First-principles data

As-vacancy defect close to the Al2O3-on-GaAs(001) interface (GaAs termination: Ga), 4.7 Å from interface 1 toward the GaAs bulk, top cation-terminated (001) GaAs/Al2O3 boundary, bonds to 4 Ga by r²SCAN (remark: one site in one model; the same calculation in HSE06 missed its lab check) -> transition level above valence band of GaAs (+1/-1) 0.45 eV